Computed values

## amorphous Al₂O₃ with 7.2 OH groups/nm², I atom (bonded to Hf, and to Al of the surface) of intact adsorbed HfI4, coverage 0.90 per nm²
PBEsol ΔSCF on r2SCAN+rVV10 geometries results
remark: not checked against measurements; one small patch, and a learned potential made the glass; the surface is metastable, as it has a lower form; a bond of the surface opens
I 3d5/2 core-level shift with respect to Hf-bound I in gaseous HfI₄: -2.31 eV

## clean Cu(111) surface, I atom (bonded to 3 Cu of the surface; one of 2 alike) of intact adsorbed SiH2I2, coverage 1.14 per nm²
PBEsol ΔSCF on r2SCAN+rVV10 geometries results
remark: not checked against measurements; partly dissociated, with a bond stretched by over 18%; at best metastable, as a reacted form is lower
BE(I 3d5/2) + Φ(adsorbate-free surface) − BE(I 3d5/2, I bonded to Si in SiH₂I₂ gas): -2.02 eV

## monoclinic HfO₂(1̄11) fluorinated to 18.3 F atoms/nm², I atom (bonded to Hf of the surface) of reacted HfI4 (split into HfI3 (on F) and I (on Hf)), coverage 0.76 per nm²
r2SCAN ΔSCF on r2SCAN+rVV10 geometries results
remark: not checked against measurements; the surface is metastable, as it has a lower form; other products may be lower
I 3d5/2 core-level shift with respect to Hf-bound I in gaseous HfI₄: -1.13 eV
I 3d5/2 CLS in the initial-state approximation, relative to I bonded to Hf in isolated HfI₄ molecules: -0.14 eV
final-state contribution to the I 3d5/2 core-level shift relative to I bonded to Hf in gas-phase HfI₄: -0.99 eV

## unpassivated silicon (100) in the p(2×2) tilted-dimer structure, I atom (bonded to Si) of intact adsorbed SiH2I2, coverage 0.85 per nm²
r2SCAN ΔSCF on r2SCAN+rVV10 geometries results
remark: not checked against measurements; at best metastable, as a reacted form is lower
I 3d5/2 core-level shift with respect to Si-bound I in gaseous SiH₂I₂: -1.02 eV
I 3d5/2 CLS in the initial-state approximation, relative to I bonded to Si in isolated SiH₂I₂ molecules: 0.75 eV
final-state contribution to the I 3d5/2 core-level shift relative to I bonded to Si in gas-phase SiH₂I₂: -1.77 eV

## (111) surface of iridium with 25% of its fcc hollows occupied by oxygen in a 2×2 superstructure, I atom (in HfI3; bonded to Hf) of reacted HfI4 (split into HfI3 (on Ir and O) and I (on Ir)), coverage 0.98 per nm²
PBEsol ΔSCF on r2SCAN+rVV10 geometries results
remark: not checked against measurements; other products may be lower; a charge-transfer final state, so the main line may lie higher
BE(I 3d5/2) + Φ(adsorbate-free surface) − BE(I 3d5/2, I bonded to Hf in HfI₄ gas): -1.71 eV

## α-cristobalite SiO2(101) with 4.9 single silanols per nm², I atom (in HfI3; bonded to Hf; accepting an H bond from O; one of 3 alike) of the adsorbed product of the step O-H* + HfI4 → O-HfI3* + HI, coverage 0.61 per nm²
r2SCAN ΔSCF on r2SCAN+rVV10 geometries results
remark: not checked against measurements; the product may have lower forms
I 3d5/2 core-level shift with respect to Hf-bound I in gaseous HfI₄: -1.00 eV
I 3d5/2 CLS in the initial-state approximation, relative to I bonded to Hf in isolated HfI₄ molecules: -0.49 eV
final-state contribution to the I 3d5/2 core-level shift relative to I bonded to Hf in gas-phase HfI₄: -0.51 eV

## bare (110) face of NiAl, I atom (bonded to Ni and Al of the surface) of reacted SiI4 (split into Si (on Al and Ni) and 4 × I (on Al and Ni)), coverage 1.08 per nm²
RPBE ΔSCF on r2SCAN+rVV10 geometries results
remark: not checked against measurements; other products may be lower
BE(I 3d5/2) + Φ(adsorbate-free surface) − BE(I 3d5/2, I bonded to Si in SiI₄ gas): -2.49 eV

## Ru(0001) slab with H adatoms in threefold fcc sites at full monolayer coverage, I atom (in I3Si; bonded to Si; one of 3 alike) of reacted SiI4 (split into I3Si (on Ru) and I (on Ru)), coverage 0.99 per nm²
r2SCAN ΔSCF on r2SCAN+rVV10 geometries results
remark: not checked against measurements; other products may be lower
BE(I 3d5/2) + Φ(adsorbate-free surface) − BE(I 3d5/2, I bonded to Si in SiI₄ gas): -2.29 eV
initial-state component of the I 3d5/2 binding energy shift with respect to I bound to Si in gaseous SiI₄, vacuum-referenced by adding the adsorbate-free surface's work function: -0.34 eV
final-state relaxation contribution to the I 3d5/2 chemical shift from iodine bonded to silicon in the free SiI₄ molecule, vacuum-referenced by adding the adsorbate-free surface's work function: -1.95 eV

## monoclinic ZrO₂(1̄11) hydroxylated to 4.5 bridged OH groups/nm², I atom (no bond to the surface; accepting 3 H bonds from O) of reacted SiH2I2 (split into SiH2 (on O and Zr), I (on Zr) and I (with no bond to the surface)), coverage 0.75 per nm²
HSE06 ΔSCF on r2SCAN+rVV10 geometries results
remark: not checked against measurements; other products may be lower
I 3d5/2 core-level shift with respect to Si-bound I in gaseous SiH₂I₂: -3.91 eV

## clean Mo(110) surface, I atom (bonded to 3 Mo of the surface; one of 2 alike) of reacted SiH2I2 (split into Si (on Mo), 2 × H (on Mo) and 2 × I (on Mo)), coverage 0.89 per nm²
RPBE ΔSCF on r2SCAN+rVV10 geometries results
remark: not checked against measurements; other products may be lower
BE(I 3d5/2) + Φ(adsorbate-free surface) − BE(I 3d5/2, I bonded to Si in SiH₂I₂ gas): -1.91 eV

## uncovered, distorted (100) face of TaN in its cubic phase, I atom (in H2ISi; bonded to Si, and to Ta of the surface) of reacted SiH2I2 (split into H2ISi (on Ta) and I (on Ta)), coverage 0.65 per nm²
r2SCAN ΔSCF on r2SCAN+rVV10 geometries results
remark: not checked against measurements; the thin slab distorts; the surface is metastable, as it has a lower form; the slab is probably too thin, so it may be 0.4 eV off; other products may be lower
BE(I 3d5/2) + Φ(adsorbate-free surface) − BE(I 3d5/2, I bonded to Si in SiH₂I₂ gas): -2.98 eV
initial-state component of the I 3d5/2 binding energy shift with respect to I bound to Si in gaseous SiH₂I₂, vacuum-referenced by adding the adsorbate-free surface's work function: -0.72 eV
final-state relaxation contribution to the I 3d5/2 chemical shift from iodine bonded to silicon in the free SiH₂I₂ molecule, vacuum-referenced by adding the adsorbate-free surface's work function: -2.26 eV

## NiSi(010) (clean surface, Pnma indexing, b = shortest axis), I atom (bonded to 2 Ni of the surface) of reacted SiH2I2 (split into SiH2 (on Ni and Si), I (on Ni) and I (on Si)), coverage 0.89 per nm²
r2SCAN ΔSCF on r2SCAN+rVV10 geometries results
remark: not checked against measurements; the thin slab distorts; the surface is metastable, as it has a lower form; other products may be lower
BE(I 3d5/2) + Φ(adsorbate-free surface) − BE(I 3d5/2, I bonded to Si in SiH₂I₂ gas): -2.67 eV
initial-state component of the I 3d5/2 binding energy shift with respect to I bound to Si in gaseous SiH₂I₂, vacuum-referenced by adding the adsorbate-free surface's work function: 0.40 eV
final-state relaxation contribution to the I 3d5/2 chemical shift from iodine bonded to silicon in the free SiH₂I₂ molecule, vacuum-referenced by adding the adsorbate-free surface's work function: -3.07 eV

## bare (110) face of RuAl, I atom (bonded to Si, and to Ru of the surface; one of 2 alike) of intact adsorbed SiH2I2, coverage 1.00 per nm²
PBEsol ΔSCF on r2SCAN+rVV10 geometries results
remark: not checked against measurements; at best metastable, as a reacted form is lower
BE(I 3d5/2) + Φ(adsorbate-free surface) − BE(I 3d5/2, I bonded to Si in SiH₂I₂ gas): -1.20 eV

## β-Si3N4(0001) with 6.0 NH2 and 6.0 NH per nm², I atom (no bond to the surface; accepting 3 H bonds from N) of reacted HI (split into I (with no bond to the surface) and H (on N)), coverage 0.67 per nm²
r2SCAN ΔSCF on r2SCAN+rVV10 geometries results
remark: not checked against measurements; other products may be lower
I 3d5/2 core-level shift with respect to H-bound I in gaseous HI: -5.77 eV
I 3d5/2 CLS in the initial-state approximation, relative to I bonded to H in isolated HI molecules: -3.88 eV
final-state contribution to the I 3d5/2 core-level shift relative to I bonded to H in gas-phase HI: -1.89 eV

## bare Rh(111), I atom (bonded to 3 Rh of the surface; one of 3 alike) of reacted SiI4 (split into ISi (on Rh) and 3 × I (on Rh)), coverage 1.01 per nm²
r2SCAN ΔSCF on r2SCAN+rVV10 geometries results
remark: not checked against measurements; other products may be lower
BE(I 3d5/2) + Φ(adsorbate-free surface) − BE(I 3d5/2, I bonded to Si in SiI₄ gas): -1.70 eV
initial-state component of the I 3d5/2 binding energy shift with respect to I bound to Si in gaseous SiI₄, vacuum-referenced by adding the adsorbate-free surface's work function: 1.15 eV
final-state relaxation contribution to the I 3d5/2 chemical shift from iodine bonded to silicon in the free SiI₄ molecule, vacuum-referenced by adding the adsorbate-free surface's work function: -2.85 eV

## unpassivated germanium (100) in the p(2×2) tilted-dimer structure, I atom (bonded to Ge of the surface) of reacted SiH2I2 (split into H2ISi (on Ge) and I (on Ge)), coverage 0.78 per nm²
PBEsol ΔSCF on r2SCAN+rVV10 geometries results
remark: not checked against measurements; other products may be lower
I 3d5/2 core-level shift with respect to Si-bound I in gaseous SiH₂I₂: -2.62 eV